Computed values

A Ga atom (neighbours O at 1.84, 1.86, 1.86 and 1.88 Å; nearest metal In at 3.01 Å) in amorphous InGaZnO4 (cooled at 270 K/ps) (defect-free, quenched sample 1) was studied in HSE06 ΔSCF on r²SCAN geometries (remark: not checked against measurements; a learned potential made the glass), where its Ga 2p core-level shift (CLS) from the mean Ga binding energy in the pristine film equals -0.05 eV.